[PET-OMat-S+D3(BJ) (machine-learned potential)] Sr2SCl2 (R-3m): lowest optical phonon at the zone centre (negative if imaginary) = 70.53 cm⁻¹, mean lattice thermal conductivity at 300 K = 2.884 W/(m K), lattice thermal conductivity across the c axis at 300 K = 3.799 W/(m K), lattice thermal conductivity along the c axis at 300 K = 1.054 W/(m K), mean lattice thermal conductivity at 300 K with a single isotope of each element = 2.903 W/(m K)
[DFT (PBEsol)] LaLu3Se4F4 (Imm2), on the lattice of LaLu3S4F4: lowest optical phonon at the zone centre (negative if imaginary) = 79.97 cm⁻¹, mean electronic relative permittivity = 7.065, long-wavelength refractive index (mean over directions) = 2.658
[r2SCAN meta-GGA] Al5P2AsN2 (I-4m2): lowest optical phonon at the zone centre (negative if imaginary) = 87.66 cm⁻¹, mean electronic relative permittivity = 7.122, long-wavelength refractive index (mean over directions) = 2.669
[DFT-LDA] A15 trimolybdenum silicide: lowest optical phonon at the zone centre (negative if imaginary) = 140.7 cm⁻¹
[rVV10] PdTeSe (P21/c): lowest optical phonon at the zone centre (negative if imaginary) = 51.43 cm⁻¹
[PET-OMat-S+D3(BJ) (machine-learned potential)] ZnHg3S3Te (Pmn21): lowest optical phonon at the zone centre (negative if imaginary) = 14.92 cm⁻¹
[r2SCAN meta-GGA] A15 iron, -1.2% biaxial strain in the (001) plane: lowest optical phonon at the zone centre (negative if imaginary) = 107.8 cm⁻¹
[PET-OMat-S (machine-learned potential)] Ir2Cu2Ni (C2/m): lowest optical phonon at the zone centre (negative if imaginary) = 64.45 cm⁻¹